First-principles data

| compound | space group | system | theory | remark | result |
|---|---|---|---|---|---|
| Ba3Zr2TiO9 | P4/mmm | +1% uniaxial strain along [110] | rigid-ion Morse (force field) | - | strain energy per atom 1.066 meV/atom; tension-positive uniaxial stress 2.405 GPa |
| rhombohedral SrAg4PSb | R3m | (0001) in-plane biaxial strain of -2% | PET-OMat-S (machine-learned potential) | - | strain energy per atom 7.759 meV/atom; mean in-plane stress σ_∥ (positive = tensile) -2.878 GPa |
| tetragonal WCo3PtNi3 | P-4m2 | +1% [110] uniaxial strain | EAM (force field) | - | strain energy per atom 0.191 meV/atom; tension-positive uniaxial stress 0.544 GPa |
| rhombohedral Al2PAs | R3m | uniaxial [0001] strain of +1%, laterally clamped | MACE-MPA-0 (machine-learned potential) | - | strain energy per atom 1.101 meV/atom; tension-positive uniaxial stress 1.598 GPa |
| orthorhombic ScNbO4 | Cmmm | +3% [010] uniaxial strain | DFT (PBE) | - | strain energy per atom 7.403 meV/atom; tension-positive uniaxial stress 6.388 GPa |
| LiCoF4 | P21/c | +2% uniaxial strain along [100] | MACE-MPA-0 (machine-learned potential) | not the ground state | strain energy per atom 0.687 meV/atom; tension-positive uniaxial stress 0.881 GPa |
| tetragonal SrPbTi2O6 | I-42m | (110) in-plane biaxial strain of +1.5% | SevenNet-0 (machine-learned potential) | - | strain energy per atom -4.725 meV/atom; mean in-plane stress σ_∥ (positive = tensile) 0.926 GPa |
| FeCo3PtNi3 | Pmm2 | -2.4% uniaxial strain along [010] | MACE-MPA-0 (machine-learned potential) | - | strain energy per atom 7.000 meV/atom; tension-positive uniaxial stress -7.895 GPa |
| cubic perovskite BaNbO3 | Pm-3m | +1.5% [110] uniaxial strain | CHGNet 0.3.0 (machine-learned potential) | - | strain energy per atom 1.226 meV/atom; tension-positive uniaxial stress 1.740 GPa |
| trigonal Ga2AlP2As | P3m1 | under biaxial strain of -3.6% in the (0001) plane, other dimensions fixed | GFN1-xTB (tight binding) | - | strain energy per atom 32.56 meV/atom; mean in-plane stress σ_∥ (positive = tensile) -7.157 GPa |
| hexagonal BiVC2 | P63mc | (0001) in-plane biaxial strain of -2.4% | SevenNet-0+D3(BJ) (machine-learned potential) | doubtful: it relaxed to a cell whose proportions differ from the given one's by over 8% | strain energy per atom 8.607 meV/atom; mean in-plane stress σ_∥ (positive = tensile) -4.125 GPa |
| rock salt InSb | Fm-3m | +1% [111] uniaxial strain | PET-MAD-S 1.6 (machine-learned potential) | - | strain energy per atom 0.378 meV/atom; tension-positive uniaxial stress 0.443 GPa |
| In2Ga2AlAs5 | R3m | +1% uniaxial strain along [11-20], other dimensions held | PET-OMat-S (machine-learned potential) | - | strain energy per atom 0.787 meV/atom; tension-positive uniaxial stress 0.965 GPa |
| tetragonal Sr2TiSnO6 | P4/m | (110) in-plane biaxial strain of -0.75% | PET-OMat-S (machine-learned potential) | - | strain energy per atom 1.511 meV/atom; mean in-plane stress σ_∥ (positive = tensile) -2.490 GPa |
| rhombohedral Sn2Si3Ge5 | R3m | shear strain of +4.5% between the [010] and [001] directions | SevenNet-l3i5 (machine-learned potential) | - | strain energy per atom 4.064 meV/atom; τ_shear 1.171 GPa |
| trigonal WSSe | P-3m1 | -1.5% [11-20] uniaxial strain | CHGNet 0.3.0+D3(BJ) (machine-learned potential) | - | strain energy per atom 1.152 meV/atom; tension-positive uniaxial stress -1.548 GPa |